Simulation summary

OH-terminated α-cristobalite SiO2(101) with 4.9 OH nm⁻² as single silanols, reaction O-InMe2* + H → O-InMe* + CH4 (ligand's removal by a hydrogen atom; following O-H* + InMe3 → O-InMe2* + CH4; the grafted In is bonded to one O and one OH of the surface), 1.63 nm² supercell by HSE06-D3(BJ)//r²SCAN+rVV10 with a CCSD(T) cluster correction (remark: not checked against measurements; a lower path may exist; an electron probably moves, or a bond changes, on adsorption; the surface has already gained unpaired spins) => activation barrier (largest energy increase from a minimum to a saddle) 0.22 eV
(2×2) N-adatom reconstruction of InN(0001) (otherwise H-covered), reaction Cl* + H* → HCl(g) (recombinative desorption) at an adatom and the nearest rest atom (N-H and In-Cl), 1.30 nm² surface cell by r²SCAN+rVV10 (remark: this method missed its lab check on barriers; a structure isn't fully relaxed; no saddle was found) => ΔE‡ 4.31 eV
clean InAs(110), etch step *InBr2 + Br2(g) → *InBr2-Br + Br (on 1 As), where Br is shared with In (Br2 splitting its Br-Br bond; once the site has reacted with 2 Br2), 1.57 nm² surface cell by RPBE//r²SCAN+rVV10 (remark: not checked against measurements; a higher saddle may lie on the way; a lower path may exist; the saddle covers only a later part of the step; the saddle may be that of another motion) => activation barrier relative to the initial state 0.54 eV, transition-state energy relative to the separated reactants -0.19 eV
otherwise clean Ge(111)-2x2 adatom structure, reaction CH3* + H* → CH4(g) (recombinative desorption) at an adatom and the nearest rest atom (Ge-CH3 and Ge-H), 1.66 nm² surface cell by HSE06-D3(BJ)//r²SCAN+rVV10 (remark: r2SCAN+rVV10 missed its lab check on barriers) => ΔE‡ 2.43 eV, reverse activation energy from the adsorbed products 2.21 eV
Si(110) surface with each topmost Si atom bonded to one H atom, etch step (*Si)(*SiH)2Si(NH2) + H2O(g) → (*Si)(*SiH)Si(NH2)(OH) + *SiH2 (H2O breaking the Si-Si chain bond), 1.25 nm² surface cell by RPBE//r²SCAN+rVV10 (remark: r2SCAN+rVV10 missed its lab check on barriers) => activation energy from the adsorbed state 2.40 eV, transition-state energy relative to the separated reactants 2.30 eV, back-reaction barrier 1.25 eV
F/NH-terminated β-Si3N4(0001) (6.0 F/nm², 6.0 NH/nm²), ligand transfer F* + SiCl2(CH3)2 → Cl* + SiFCl(CH3)2, which hands Cl to a top Si atom (originally bonded to 3 N and 1 F), 1.50 nm² surface cell by r²SCAN+rVV10 (remark: this method missed its lab check on barriers) => activation energy from the adsorbed state 2.21 eV, transition-state energy relative to the separated reactants 1.79 eV, reverse activation energy from the adsorbed products 2.14 eV, Ea,overall (largest rise from any state to a later one, incl. desorption) 2.21 eV
beta-ZrF4 (100), ligand transfer F* + Zn(CH3)2 → CH3* + ZnF(CH3), which hands CH3 to a top Zr atom (originally bonded to 6 F), 1.54 nm² surface cell by HSE06-D3(BJ)//r²SCAN+rVV10 (remark: r2SCAN+rVV10 missed its lab check on barriers; the saddle covers only part of the step; the saddle may be that of another motion) => activation energy from the adsorbed state 0.06 eV, transition-state energy relative to the separated reactants -0.48 eV, reverse activation energy from the adsorbed products 0.18 eV, Ea,overall (largest rise from any state to a later one, incl. desorption) 1.84 eV
H-terminated GaN(0001) apart from the reaction site, reaction H2O(g) + C2H5* → OH* + C2H6(g) (exchange with a surface group; the molecule's H atom bonds to the surface group's C atom, and the rest of the molecule stays on the surface) at a surface Ga atom, 3/4 ML H, with an H-terminated Ga neighbour, 1.05 nm² supercell by r²SCAN+rVV10 (remark: not checked against measurements) => activation energy from the adsorbed state 0.94 eV, transition-state energy relative to the separated reactants -0.46 eV, reverse activation energy from the adsorbed products 0.60 eV
hydrogenated amorphous silicon carbide (SiC:H) with 42% H (modelled as Si40C44H60), reaction Si-Si + HBr → Si-Br + H-Si of one molecule with one Si-Si bond, at the bond with the lowest transition state found by rev-vdW-DF2 on r²SCAN+rVV10 geometries (remark: barely checked against measurements; the glass is a bond-switching model; probably about 0.2 eV too low, to judge by coupled cluster on molecules) => barrier to reaction from the molecule's energetically most favourable state beside the bond 0.71 eV
hydroxylated monoclinic HfO2(-111) surface bearing 2.3 terminal OH and 2.3 bridging OH per nm², reaction OH* + EtOH → OEt* + H2O (surface group's replacement), 1.31 nm² supercell by rev-vdW-DF2//r²SCAN+rVV10 (remark: not checked against measurements; the barrier may be largely the molecule's release from another site; the saddle covers only part of the step) => activation energy from the adsorbed state 0.37 eV, transition-state energy relative to the separated reactants -0.98 eV, reverse activation energy relative to the adsorbed products 0.08 eV, overall ΔE‡ including the desorption step (greatest rise from any state to any that follows it) 1.29 eV
Si0.5Ge0.5(100)-(2×1), with one H on each dimer atom, reaction Si-H* + AlCl3 → Si-AlCl2* + HCl (ligand exchange on a hydrogen-ended surface), 1.22 nm² cell by HSE06-D3(BJ)//r²SCAN+rVV10 (remark: not checked against measurements; one random arrangement of the alloy) => activation energy from the adsorbed state 1.41 eV, transition-state energy relative to the separated reactants 0.45 eV, reverse activation energy from the adsorbed products 0.30 eV, Ea,overall incl. desorption (largest energy increase from any state to a later one) 1.65 eV
clean GaAs(001)-c(4×4)α, reaction CCl4(g) → CCl3* + Cl* (dissociative adsorption; CCl3 goes to the As atom and Cl to the Ga atom) at the two atoms of one dimer (bare Ga and bare As), the dimer is the middle one of its block, 1.28 nm² cell by RPBE//r²SCAN+rVV10 (remark: r2SCAN+rVV10 missed its lab check on barriers) => activation energy from the adsorbed state 0.17 eV, transition-state energy relative to the separated reactants 0.43 eV, reverse barrier height Eb,rev 1.21 eV, energetic span of the reaction path (largest rise from any state to a later one) 0.43 eV
bare WO3(001) slab of the monoclinic polymorph, reaction AlMe3 → AlMe2* + Me* (dissociative adsorption), 1.08 nm² surface cell by r²SCAN+rVV10 (remark: this method missed its lab check on barriers; charge probably enters the slab's conduction band, so it's sensitive to the k-mesh and method) => activation energy from the adsorbed state 0.62 eV, energetic span of the reaction path (largest rise from any state to a later one) 0.62 eV
otherwise bare InP(110), reaction AsH3(g) + Cl* → AsH2* + HCl(g) (exchange with a surface group; the molecule's H atom bonds to the surface group's Cl atom, and the rest of the molecule stays on the surface) at a surface In atom, H on an adjacent P, 1.47 nm² surface cell by HSE06-D3(BJ)//r²SCAN+rVV10 (remark: not checked against measurements; the barrier may be largely the molecule's release from another site; the saddle may be that of another motion) => activation energy from the adsorbed state 1.26 eV, transition-state energy relative to the separated reactants 0.22 eV, reverse activation energy from the adsorbed products 0.02 eV, Ea,overall incl. desorption (largest energy increase from any state to a later one) 1.69 eV
clean AlN(10-10) surface, etch step SOCl2(g) → Cl (on 1 Al) + SOCl (on 1 Al and 1 N), with the surface's Al-N formed, and Al-N parted (SOCl2 breaking its S-Cl bond), 0.93 nm² surface cell by r²SCAN+rVV10 (remark: not checked against measurements; crowded by its periodic images; no saddle was found) => energy barrier measured from the path's initial state 0.00 eV
hydroxylated bixbyite In2O3(111) surface with a bridging OH density of 3.4 nm⁻², reaction O-H* + Sn(tBu)(NMe2)3 → O-Sn(tBu)(NMe2)2* + HNMe2 (first ligand exchange), 1.78 nm² surface cell by HSE06-D3(BJ)//r²SCAN+rVV10 (remark: r2SCAN+rVV10 missed its lab check on barriers) => activation energy from the adsorbed state 0.04 eV, transition-state energy relative to the separated reactants -1.72 eV, reverse activation energy from the adsorbed products 0.11 eV
a-Ta2O5 with 4.7 OH/nm², reaction O-H* + AlCl3 → O-AlCl2* + HCl (first ligand exchange), 1.27 nm² surface cell by rev-vdW-DF2//r²SCAN+rVV10 (remark: r2SCAN+rVV10 missed its lab check on barriers; a higher saddle may lie on the way; one patch of a glass that a learned potential made; other bonds change too) => activation energy from the adsorbed state 1.18 eV
wurtzite ZnO(0001) carrying 5.6 bridging OH groups per nm², etch step *Zn + *OH + HF(g) + NH3(g) → *Zn-F + H2O(g) + NH3(g) (HF turning OH into H2O, with NH3 as the proton's relay), 1.08 nm² surface cell by r²SCAN+rVV10 (remark: not checked against measurements; a higher saddle may lie on the way; a lower path may exist; the polar slab has an unscreened field; the saddle covers only a later part of the step) => energy barrier measured from the path's initial state 0.02 eV, transition-state energy relative to the separated reactants -1.97 eV
GaF3 in amorphous form, ligand transfer F* + Hacac → acac* + HF, which hands acac to a top Ga atom (originally bonded to 5 F), 1.39 nm² surface cell by rev-vdW-DF2//r²SCAN+rVV10 (remark: r2SCAN+rVV10 missed its lab check on barriers; a lower path may exist; one site of one small amorphous model) => activation energy from the adsorbed state 0.87 eV, transition-state energy relative to the separated reactants -0.51 eV, reverse activation energy from an intermediate 0.45 eV
clean MgO(100) surface, etch step SOCl2(g) → Cl (on 1 Mg) + SOCl (on 2 Mg and 1 O), with the surface's Mg-O parted (SOCl2 breaking its S-Cl bond), 1.41 nm² surface cell by RPBE//r²SCAN+rVV10 (remark: not checked against measurements; a lower path may exist) => activation energy from the adsorbed state 0.72 eV, transition-state energy relative to the separated reactants 0.86 eV, back-reaction barrier 1.18 eV, overall Ea (max. rise from any state to a later state) 0.86 eV
4H-SiC(0001) fully terminated by OH on the top-layer Si atoms, one per atom, reaction O-H* + AlMe3 → O-AlMe2* + CH4 (first ligand exchange), 0.98 nm² supercell by rev-vdW-DF2//r²SCAN+rVV10 (remark: r2SCAN+rVV10 missed its lab check on barriers; a lower path may exist; on the hexagonally stacked one of this polytype's two terraces) => activation energy from the adsorbed state 0.41 eV, transition-state energy relative to the separated reactants -0.26 eV, reverse activation energy relative to the adsorbed products 2.15 eV, overall ΔE‡ including the desorption step (greatest rise from any state to any that follows it) 0.41 eV
hydroxylated α-Al2O3(0001), with 15.3 bridging OH per nm², reaction O-H* + O-Sn(OH)3* → (O)2Sn(OH)2* + H2O (condensation; following O-H* + SnCl4 → O-SnCl3* + HCl and then O-SnCl3* + H2O → O-SnCl2(OH)* + HCl and then O-SnCl2(OH)* + H2O → O-SnCl(OH)2* + HCl and then O-SnCl(OH)2* + H2O → O-Sn(OH)3* + HCl; the grafted Sn is bonded to one O and two OH of the surface), 1.37 nm² cell by rev-vdW-DF2//r²SCAN+rVV10 (remark: not checked against measurements; a higher saddle may lie on the way) => reaction barrier 0.54 eV, reverse activation energy relative to the adsorbed products 0.17 eV, overall ΔE‡ including the desorption step (greatest rise from any state to any that follows it) 1.37 eV
amorphous HfSiO4 network, reaction Hf-O + H2S → Hf-SH + H-O of one molecule with one Hf-O bond, for one representative 2.02 Å Hf–O bond, attacked Hf coordinated by 6 O, leaving O by 3 Hf, at 113° and 147° to the breaking bond by PBE0-D3(BJ) on r²SCAN+rVV10 geometries (remark: barely checked against measurements; a learned potential made the glass; other bonds change too; probably about 0.2 eV too low, to judge by coupled cluster on molecules; the search is unsure in glasses with a metal; includes the molecule's move from another atom, where it may react more easily; the attacked bond doesn't fully break) => barrier to reaction from the molecule's energetically most favourable state beside the bond 0.86 eV
C(111):H diamond surface, one H per top C atom, etch step (*C)3CH + I(g) → (*C)3C• + HI(g) (I• taking H), 0.88 nm² surface cell by RPBE//r²SCAN+rVV10 (remark: r2SCAN+rVV10 missed its lab check on barriers; no saddle was found; semilocal DFT tends to lower or remove radicals' barriers; the gas has taken charge in one state, which semilocal DFT tends to put too low) => activation energy from the adsorbed state 1.42 eV